Computed values

LaS(100) [Fm-3m] on Mo5Si3(101) [I4/mcm] was studied in r2SCAN+rVV10, where its ideal work of separation (W_sep) equals 1.97 J m-2, its closest atomic contact across the interface equals 2.52 Å and its contact potential across the interface equals -2.53 eV.

Within r2SCAN+rVV10, Mo5Ge3(110) [I4/mcm] on Sn2S3(001) [Pnma] (remark: this method failed a lab check: work of separation) is found to have an ideal work of separation (W_sep) of 2.15 J m-2.

WSe2 monolayer contacted by Ga(010) was studied in r2SCAN+rVV10 with HSE06 band edges (remark: this method failed a lab check: a barrier's change between two contacts, against spectra), where its electron barrier height equals 0.817 eV and its hole barrier height equals 0.932 eV.

the crystalline Ta/HfSiO4 interface, interfacial oxygen 4.5 nm⁻² was studied in r2SCAN with HSE06 band edges (remark: a learned potential made the glass; doubtful), where its hole barrier height equals 4.561 eV.

GaS monolayer contacted by HfSiS was studied in r2SCAN+rVV10, where its unrelaxed interfacial cleavage energy equals 0.250 J m-2, its equilibrium interlayer distance deq equals 3.339 Å, its work function Φ of the contact equals 4.742 eV and its vacuum level (VL) shift due to the added sheet equals -0.006 eV.

the Zr2Si/Si(001) metal-semiconductor junction, with segregated W was studied in r²SCAN, where its specific interface energy γi equals 0.72 J m-2.

Within r2SCAN+rVV10, V3Sb(100) [Pm-3n] on Ni2Si(001) [Pnma] is found to have an ideal work of separation (W_sep) of 4.22 J m-2, a closest atomic contact across the interface of 2.40 Å and a contact potential across the interface of -0.99 eV.

Si3Ge(112) [P-4m2] [diamond structure (110)] on SiC2N4(110) [Pn-3m] was studied in r2SCAN+rVV10, where its ideal work of separation (W_sep) equals 0.44 J m-2, its closest atomic contact across the interface equals 1.72 Å and its interfacial dipole equals -0.06 eV.

Within r2SCAN+rVV10 with HSE06 band edges, a vertical WSi2N4/In2Se3-tet heterostructure of monolayers is found to have a conduction-band offset (WSi2N4 minus In2Se3-tet) of 1.015 eV.

Within r2SCAN+rVV10, P21/m ZrSe3(001) on I-4 ZnAl2Se4(100) is found to have an ideal work of separation (W_sep) of 0.17 J m-2, a closest atomic contact across the interface of 3.65 Å and an interfacial dipole of 0.03 eV.

P-4m2 InGaSb2(100) [zincblende (110)] on P42/mnm MgSb2O6(100) was studied in r2SCAN+rVV10, where its ideal work of separation (W_sep) equals 0.98 J m-2, its closest atomic contact across the interface equals 1.89 Å and its interfacial dipole equals -1.47 eV.

Within r²SCAN, B substituting for Si at the IrSi(001)/Si(111) interface (0.65×10¹⁴ cm⁻²) (remark: another sort of site lies lower; the contact is strongly strained; an idealized interface; this method failed its lab check) is found to have a segregation energy from bulk Si of -0.48 eV and an E(solute at interface) − E(solute in bulk IrSi) of -1.59 eV.

I4/mcm CuAl2(110) on Pnma GeS(100) was studied in r2SCAN+rVV10, where its closest atomic contact across the interface equals 2.42 Å and its interfacial dipole equals 0.17 eV.

LaSe(100) [Fm-3m] on ZnTiO3(0001) [R-3] was studied in r2SCAN+rVV10 with HSE06 band edges (remark: this method failed a lab check: a barrier's change between two metals on one substrate), where its electron barrier height equals 0.52 eV and its hole barrier height equals 4.24 eV.

the InGaAs (In fraction 0.375)–Al0.125Ga0.875As0.3125Sb0.6875 heterointerface on a (001) InP substrate was studied in HSE06+SOC, where its conduction-band offset (Al0.125Ga0.875As0.3125Sb0.6875 minus In0.375Ga0.625As) equals 0.612 eV, its valence-band offset (In0.375Ga0.625As minus Al0.125Ga0.875As0.3125Sb0.6875) equals -0.472 eV, its calculated band gap of In0.375Ga0.625As equals 0.602 eV and its calculated band gap of Al0.125Ga0.875As0.3125Sb0.6875 equals 0.741 eV.

the Ti0.6Hf0.4O2/4H-SiC interface was studied in r²SCAN (remark: a learned potential made the glass), where its insulator density equals 5.607 g/cm3 and its electronic dielectric constant of the gate insulator equals 4.509.

Within r2SCAN+rVV10 with HSE06 band edges, SnS2 on PbI2 (remark: this method failed a lab check: barrier for holes) is found to have a valence-band offset (PbI2 minus SnS2) of 0.582 eV.

Within r2SCAN+rVV10, Cu(111) on a CuAlO2(01−12) (delafossite structure) substrate is found to have an interlayer distance at the interface of 2.12 Å.

Experiment gives Pd on C (graphite) a work of adhesion of 2.5 J/m² (1833 K, liquid metal, contact angle). Pd(111) on a C(0001) (graphite structure) substrate was studied in r2SCAN+rVV10 (remark: this method failed its lab check), where its separation work equals 0.61 J m-2, its Wad (capped at 2γ_metal) equals 0.61 J m-2 and its equilibrium wetting angle θeq equals 133 °.

Ni(001) on Nb2O5(111) (B-type pentoxide structure) was studied in r2SCAN+rVV10 (remark: this method failed a lab check: a work of adhesion's change between two substrates), where its separation work equals 1.52 J m-2, its Wad (capped at 2γ_metal) equals 1.52 J m-2 and its equilibrium wetting angle θeq equals 119 °.

Within r2SCAN with HSE06 band edges, the In/AlSb(001) metal-semiconductor junction (remark: this method failed a lab check: a barrier's change between two contacts on one III–V crystal; this method failed a lab check: a barrier's change between two nitrides or other such compounds on Si or Ge) is found to have an electron barrier height of 1.14 eV and a hole barrier height of 0.43 eV.

YF3(010) [Pnma] on RuO2(100) [P42/mnm] was studied in r2SCAN+rVV10 (remark: an idealized interface; this method failed its lab check), where its inverse interface capacitance (electronic response only) equals 1.8 m²/F and its clamped-ion equivalent oxide thickness change ΔEOT equals 0.6 Å.

Within a dielectric-dependent hybrid+SOC, the KTa0.5Nb0.5O3–AgTaO3 heterointerface on a (001) SrTiO3 substrate (remark: this method failed a lab check: barrier for electrons) is found to have a conduction-band offset (AgTaO3 minus KTa0.5Nb0.5O3) of 0.570 eV.

the β-(In0.25Ga0.75)2O3–β-Al0.25In0.5Ga1.25O3 heterointerface on a (−201) β-Al0.25In0.5Ga1.25O3 substrate was studied in a dielectric-dependent hybrid+SOC, where its conduction-band offset (β-Al0.25In0.5Ga1.25O3 minus β-(In0.25Ga0.75)2O3) equals 0.142 eV, its calculated band gap of β-(In0.25Ga0.75)2O3 equals 4.463 eV and its calculated band gap of β-Al0.25In0.5Ga1.25O3 equals 4.548 eV.